Simulation summary

Formula & Case & Functional & Remark & Reaction enthalpy at 298 K [eV] \\
\hline
reaction Mo(PhEt)2(g) + 11 CH3OH(g) → Mo(s) + 11 CO(g) + 16 CH4(g) & PhEt: ethylbenzene & CCSD(T) with measured sublimation enthalpies & - & -4.31 \\
the reaction RuF5(g) + 5/2 chd(g) → Ru(s) + 5/2 C6H6(g) + 5 HF(g) & chd: 1,3-cyclohexadiene & ωB97M-V with measured sublimation enthalpies & this method missed its lab check & -6.43 \\
the reaction Ni(tmeda)Cl2(g) + 11/3 AlH3(N(CH3)3)(g) → NiAl3(s) + 2/3 AlCl3(g) + tmeda(g) + 11/3 N(CH3)3(g) + 11/2 H2(g) & tmeda: tetramethylethylenediamine & ωB97M-V with measured sublimation enthalpies and rev-vdW-DF2's formation energy of the solid & this method missed its lab check & -1.96 \\
the reaction Rh(EtCp)(cod)(g) + 30 H2O(g) → Rh(s) + 15 CO2(g) + 81/2 H2(g) & cod: 1,5-cyclooctadiene & CCSD(T) with measured sublimation enthalpies & - & 13.48 \\
the reaction Co(Me-amd)2(g) + Si2H6(g) → CoSi2(s) + HMe-amd(g) + CH3NCNCH3(g) + 1/2 C2H4(g) + 3 H2(g) & HMe-amd: N,N'-dimethylacetamidine, Me-amd: N,N'-dimethylacetamidinate & ωB97M(2) with measured sublimation enthalpies and rev-vdW-DF2's formation energy of the solid & the same calculation in ωB97M-V missed its lab check & -1.24 \\
the reaction Ir(acac)(CO)2(g) + 3/2 O2(g) → Ir(s) + 7 CO(g) + 7/2 H2(g) & acac: acetylacetonate & CCSD(T) with measured sublimation enthalpies & - & -1.18 \\
reaction 31 Ni(CH2CHCH2)Cp(g) + 6 Si2Cl6(g) + 18 H2(g) → Ni31Si12(s) + 31 CpH(g) + 31 CH2CCH2(g) + 36 HCl(g) & - & ωB97M(2) with measured sublimation enthalpies and rev-vdW-DF2's formation energy of the solid & the same calculation in ωB97M-V missed its lab check & 74.22 \\
reaction NbH3Cp2(g) + 4 SiH3N(CH3)2(g) → NbSi2(s) + 2 cyclo[CH(SiH3)CHCHCHCH](g) + 4 CH3NCH2(g) + 13/2 H2(g) & - & ωB97M(2) with measured sublimation enthalpies and rev-vdW-DF2's formation energy of the solid & the same calculation in ωB97M-V missed its lab check & 4.82 \\